First-principles data

With PET-OMat-S (machine-learned potential), we obtain for Al4 Ni1 Sn2 Y1 (#166) a lowest zone-centre optic mode frequency (negative when imaginary) of 68.01 1/cm.